Simulation summary

TaCoSi2 in Cmce was studied in PET-MAD, harmonic, on a structure that the potential relaxed and DFT didn't, where its minimum optical mode frequency at Γ from a machine-learning force field (MLFF, imaginary modes negative) equals 71 1/cm, its MLIP highest zone-center phonon frequency without the non-analytical correction equals 480 1/cm, its lowest vibrational wavenumber among modes that double the unit cell (machine-learned force field, negative when imaginary) equals 39 1/cm, its wavenumber of the largest imaginary mode from a machine-learned force field (written as negative, 0 if absent) equals 0 1/cm, its maximum phonon frequency (machine-learning potential) equals 480 1/cm and its average phonon frequency from a machine-learning interatomic potential equals 247 1/cm.
Sb$_{3}$ScTe$_{6}$ in C2/c was studied in r2SCAN+rVV10, where its ΔE$_{f}$ equals -0.42 eV atom⁻¹.
CoZrRuO6 in P-31c was studied in r2SCAN+U, where its ΔE$_{f}$ equals -2.01 eV atom⁻¹.
SnIr2O7 in Immm was studied in r2SCAN+rVV10, where its ΔE$_{f}$ equals -1.04 eV atom⁻¹.
NiPdGe in P-62m was studied in r2SCAN meta-GGA, where its crystal density equals 9.84 g/cc, its decomposition energy (negative if stable) equals 42 meV atom⁻¹, its atomization energy per atom equals 4.61 eV atom⁻¹ and its density of states at the Fermi level equals 0.26 per eV per atom. In the lab, NiPdGe (PbFCl type, P4/nmm) shows a density of 9.74 g/cm³ (X-ray density, X-ray diffraction).
Within the RPA on a reaction (on r2SCAN's orbitals, with some energies from r2SCAN), NbSi in Cmcm (remark: from its rivals) is found to have a RPA-calculated energy liberated on incorporation of N$_{2}$ of 3.93 eV per molecule.
Ag$_{2}$BaMnO$_{6}$ in P2$_{1}$/m was studied in r2SCAN meta-GGA, where its crystal density equals 5.00 g/cc, its decomposition energy (negative if stable) equals 114 meV atom⁻¹ and its atomization energy per atom equals 4.08 eV atom⁻¹.
Fe$_{2}$GeMn$_{2}$W in Amm2 was studied in r2SCAN+rVV10, where its magnetization M equals 0.00 μB per atom.
O$_{5}$Ti$_{2}$Zr in Cmc2$_{1}$ was studied in r2SCAN+U, where its ΔE$_{f}$ equals -3.36 eV atom⁻¹.
Within r2SCAN+rVV10, La$_{2}$PuTh$_{2}$ in Immm is found to have a calculated energy gap of 0.00 eV.
NaCl-type thorium monoarsenide was studied in r2SCAN+rVV10, where its rigidity modulus equals 52 GPa and its elastic modulus (E) equals 134 GPa.
Within r2SCAN meta-GGA, Ti2Zn3Si in Cmcm is found to have a magnetization M of 0.00 μB per atom.
Within r2SCAN meta-GGA, Mg$_{2}$O$_{5}$Y$_{2}$ in P$\bar{3}$m1 is found to have a ΔE$_{f}$ of -3.39 eV atom⁻¹.
CoMnN$_{2}$Sr in Pc was studied in r2SCAN meta-GGA, where its maximum local moment m$_{max}$ equals 3.33 μB, its saturation magnetization equals 0.00 T and its lowest energy among non-FM spin configurations, referenced to FM equals -264 meV per magnetic atom.
Ag$_{2}$O$_{5}$RuSc in I4mm was studied in r2SCAN meta-GGA, where its calculated energy gap equals 0.00 eV.
Within r2SCAN meta-GGA, BaFeMnS$_{4}$ in C2/m (remark: the magnetic order is undecided) is found to have a magnetization M of 0.00 μB per atom.
Within r2SCAN+U, Co$_{3}$Lu$_{4}$O$_{14}$Ru in R$\bar{3}$m is found to have a maximum local moment m$_{max}$ of 1.57 μB, a saturation magnetization of 0.00 T and a lowest energy among non-FM spin configurations, referenced to FM of -4 meV per magnetic atom.
Within r2SCAN meta-GGA, Mg3Co4Ge3 in Cmcm is found to have a crystal density of 5.89 g/cc, a decomposition energy (negative if stable) of 12 meV atom⁻¹, an atomization energy per atom of 3.75 eV atom⁻¹ and a density of states at the Fermi level of 0.46 per eV per atom.
Within r2SCAN meta-GGA, CoSi$_{2}$Tc in Ibam (non-spin-polarized) is found to have a V/N of 11.9 Å³ per atom.
Within the RPA on formation and cohesion (on r2SCAN's orbitals), NbO-type tungsten mononitride is found to have a formation energy E$_{f}$ at the RPA level of -0.35 eV atom⁻¹ and a cohesive energy E$_{coh}$ from ACFDT-RPA of 6.95 eV atom⁻¹. Experimentally, WN (δ, WC-type, P-6m2) has a formation enthalpy of -24.5 kJ/mol (298 K).
ZnCo2HfO6 in Pna21 (no spin) was studied in r2SCAN+U, where its crystal density equals 7.47 g/cc.
Within the learned potential PET-MAD, at its own relaxed structure and not DFT's, LaAlZrO5 in C2/c is found to have a MLIP-relaxed volume of 13.45 Å³ per atom, a MLIP formation energy (MLIP-relaxed structures) of -3.562 eV atom⁻¹ and a ML-potential decomposition energy (negative if stable, all structures relaxed with the same potential) of 112 meV atom⁻¹.
Within r2SCAN meta-GGA, DyMnSi in Pnma (remark: 4f levels left out) is found to have a calculated energy gap of 0.00 eV.
Within r2SCAN+rVV10, Mg$_{3}$PSb in C2/m is found to have a V/N of 24.9 Å³ per atom.
AsCa$_{3}$F$_{5}$Mn in P$\bar{3}$m1 was studied in r2SCAN+U, where its calculated direct gap E$_{g}$^dir equals 1.90 eV.
Within r2SCAN+rVV10, MgSb5 in P63/mcm is found to have a calculated energy gap of 0.00 eV.
Al$_{3}$Pd$_{4}$Sc in R$\bar{3}$m was studied in r2SCAN meta-GGA, where its V/N equals 15.1 Å³ per atom.
Within r2SCAN+U, FeF3 in P21/m is found to have a rigidity modulus of 36 GPa and an elastic modulus (E) of 76 GPa.
O$_{5}$Pt$_{2}$Se in P2$_{1}$/m was studied in r2SCAN+rVV10, where its V/N equals 12.9 Å³ per atom.
Within r2SCAN+rVV10, CaSc$_{2}$Se$_{6}$Si in P$\bar{1}$ is found to have a calculated direct gap E$_{g}$^dir of 1.77 eV.
Within PBEsol+DMFT at 600 K with a fixed double counting, paramagnetic, CCrInMo in P$\bar{6}$m2 (double counting: fixed, bands: pbesol, kelvin: 600) is found to have a charge gap of the paramagnetic DMFT solution of 0.0 eV, a DMFT mass enhancement of 1.51, a Sommerfeld parameter γ per f.u. in dynamical mean-field theory (DMFT) of 13.2 mJ/(mol K²), a largest dynamically screened local magnetic moment along a single axis in the paramagnetic phase (DMFT) of 0.72 μB and a maximum instantaneous local moment along a single axis (DMFT) of 2.09 μB.
Sr9La6Al6Re4O35 in Immm was studied in r2SCAN meta-GGA, where its V/N equals 12.6 Å³ per atom.